* Ti₃Ru(013) surface in Immm: DFT-r2SCAN work function 3.56 eV
* SrFeC(001) surface in P4/nmm: r2SCAN+rVV10 work function 3.30 eV
* Y₃Ag(110) surface in Pnma: DFT-r2SCAN work function 3.30 eV
* Li₂Pd(101̄0) surface in P6/mmm: DFT-r2SCAN work function 2.85 eV
* TmNiSn(101) surface in Pnma, nonmagnetic calculation: r2SCAN+rVV10 work function 3.45 eV
* Ti2V3C4 in C2/m, (31-2) surface: DFT-r2SCAN work function 4.03 eV
* NiAgBi2 in P-3m1, (01-11) surface, no spin: r2SCAN+rVV10 work function 4.32 eV
* TaOs₃(101̄3) surface in P6₃/mmc: DFT-r2SCAN work function 4.59 eV
* PrCuGe₂(111) surface in Cmcm: DFT-r2SCAN work function 3.63 eV
* MoMnAs2 in P21/m, (10-1) surface: DFT-r2SCAN work function 4.79 eV
* calcium ferrite-type NaTi₂O₄(001) surface: DFT-r2SCAN work function 2.97 eV
* HfV₂Ga₄(101) surface in I4/mmm: DFT-r2SCAN work function 4.61 eV